First-principles data

AlH(CH3)2 + SiCl(CH3)3 → AlH(CH3)Cl + Si(CH3)4 (gas-phase ligand exchange) | transition-state theory with Eckart tunneling on ωB97M-V//ωB97X-D3(BJ) (remark: not checked against measurements) | log10 rate constant (cm3 molecule-1 s-1, 100 °C, high-P limit): -27.7 | log10 rate constant (cm3 molecule-1 s-1, 200 °C, high-P limit): -25.1 | log10 rate constant (cm3 molecule-1 s-1, 300 °C, high-P limit): -23.4 | log10 rate constant (cm3 molecule-1 s-1, 400 °C, high-P limit): -22.1
amorphous gallium zinc oxide with an atomic Ga:Zn ratio of 2:1, O atom (bonded to 3 Ga at 1.82 to 1.99 Å), sample 3, generated by quenching, no defect introduced | r2SCAN with semicore states (remark: such values missed their lab check; a learned potential made the glass) | ¹⁷O C_Q: 5.50 MHz
amorphous indium gallium oxide with an atomic In:Ga ratio of 1:2, Ga atom (bonded to 5 O; 2.79 Å from the defect) at an O vacancy with one H 2.7 Å away (charge -1; as H on metal; the missing O was bonded to 1 In and 2 Ga; the metals nearest to the vacant site are Ga at 0.8 Å, In at 2.3 Å, Ga at 2.8 Å, Ga at 3.2 Å and Ga at 3.5 Å) | HSE06 on r2SCAN geometries (remark: such values missed their lab check; a learned potential made the glass; metals trap two of the electrons, and in HSE06 such forms are almost never as stable as charge +1) | ⁷¹Ga NMR quadrupolar coupling parameter C_Q: 9.0 MHz
α-cristobalite SiO2(101) with 4.9 single silanols per nm², band of the O-H stretch of weakly hydrogen-bonded OH bonded to Si (the lower in wavenumber of 2 such; one mode per cell) at the reacting site before the step O-HfI3* + H2S → O-HfI2(SH)* + HI (earlier: HfI4 binds at O-H and loses I as HI), 1.6 nm² cell | DFT (PBEsol) (remark: not checked against measurements; rough, from few k-points) | in-plane IR intensity per cell (x + y): 810 km/mol
vapor-phase conversion of Mo(C6H6)(CO)2 into Mo(C2H5)(C6H6)I(CO)2 via CH3CH2I oxidative addition | ωB97X-D3(BJ) | Hirshfeld partial charge on the Mo atom of the first reactant: 0.32 e | separation between the C and I atoms of the second reactant's reacting bond: 2.13 angstrom | MBO of the reacting C–I bond in reactant 2: 1.03 | Hirshfeld partial charge on C at the reaction site of the second reactant: -0.08 e
ZrSi2 (Cmcm), interstitial N | RPBE (remark: not checked against measurements) | ΔE_f relative to the most stable N site (Zr-rich limit set by E_f = 0 for a native defect): 0.76 eV | ΔE_f relative to the most stable N site (Si-rich limit set by E_f = 0 for a native defect): 1.27 eV | formation energy relative to the most stable N site, at the midpoint of the chemical potential range: 0.02 eV
side-chain bond scission in cyclo[C(C(CH2)(CH3))CHCHC(CH3)(O)CHCH]* to form cyclo[C(C(CH)(CH3))CHCHC(CH3)(O)CHCH]* and H* on Ru(10-11) | rev-vdW-DF2 (remark: not checked against measurements) | ΔE_rxn (species adsorbed separately): -0.23 eV
the aqueous equilibrium [Ni(C3H4N2)2(H2O)4]²⁺ ⇌ [Ni(C3H4N2)2(OH)(H2O)3]⁺ + H⁺, ligand, in any protonation state: imidazole | ωB97M-V/SMD//B3LYP-D4 with 12 explicit outer waters (remark: this method missed its lab check; the method's mean absolute error on like measurements is 1.6 log units) | −log K_a at 25 °C: 9.4 | standard molar Gibbs energy of reaction at 25 °C: 53.6 kJ mol⁻¹
ceria (CeO2) (Fm-3m, #225), Ni_i, Δμ_i = 0 for all elements, relative to the elemental phases | rev-vdW-DF2 with HSE06 band edges (remark: a lower state may be missing; not checked against measurements) | midgap formation energy: 1.81 eV | defect charge state q (E_F at midgap): 1 e
amorphous In-Zn oxide (In:Zn = 1:2), O atom (bonded to 2 In and 2 Zn; 2.73 Å from the defect) at an O vacancy (charge 0; the missing O was bonded to 1 In and 3 Zn; nearest metals Zn at 1.5 Å, Zn at 1.7 Å, Zn at 1.8 Å, In at 2.8 Å and In at 2.9 Å) | HSE06 on r2SCAN geometries (remark: such values missed their lab check; a learned potential made the glass) | ¹⁷O C_Q: 2.28 MHz
ordered Ge0.25Si0.75 (P-4m2, #115), Rh_Si, ordered alloy, Wyckoff 1c, site NN: 4 Si, d_avg = 2.36 Å | DD-RSH-CAM (remark: a charge may not be stable; unreliable, as a larger cell changes the relaxation energy greatly; this method missed its lab check on levels) | E_rel (h⁺ capture at q = 0): 0.24 eV | average vibrational quantum for hole capture by a center of charge 0: 29 meV
ZrO2(-111) (monoclinic, hydroxylated, 4.5 bridging OH/nm²), band of the bend of OH bonded to two Zr (the higher in wavenumber of 2 such; one mode per cell) at the reacting site before the step O-HfCl3* + H2O → O-HfCl2(OH)* + HCl (earlier: HfCl4 binds at O-H and loses Cl as HCl), 1.3 nm² supercell | rev-vdW-DF2 (remark: such values missed their lab check in r2SCAN+rVV10) | harmonic frequency: 792 cm⁻¹